DFT results

a fit to the RPA's screening (on r²SCAN's bands) predicts that tetragonal Na2HgSiS4 (I-4, No. 82) has an inverse range of the dielectric screening of 1.16 Å⁻¹.

a fit to the RPA's screening (on r²SCAN's bands) gives cubic ordered LiSr0.5Ca0.5H3 (Fm-3m, No. 225) an inverse range of the dielectric screening of 1.25 Å⁻¹.

a fit to the RPA's screening (on r²SCAN's bands) gives plumboselite (Pb3O2(SeO3)) an inverse range of the dielectric screening of 1.26 Å⁻¹.

a fit to the RPA's screening (on r²SCAN's bands) predicts that trigonal BiAu3I6 (P312, No. 149) has an inverse range of the dielectric screening of 1.16 Å⁻¹.

a fit to the RPA's screening (on r²SCAN's bands) gives chalcopyrite CdGeP2 an inverse range of the dielectric screening of 1.23 Å⁻¹.

a fit to the RPA's screening (on r²SCAN's bands) gives orthorhombic CsPbBr3 (Cmcm, No. 63) an inverse range of the dielectric screening of 1.14 Å⁻¹.

a fit to the RPA's screening (on r²SCAN's bands) gives rhombohedral Cs4BiSbCl12 (R3m, No. 160) an inverse range of the dielectric screening of 1.18 Å⁻¹.

a fit to the RPA's screening (on r²SCAN's bands) predicts that rhombohedral WTeS (R3m, No. 160) has an inverse range of the dielectric screening of 1.34 Å⁻¹.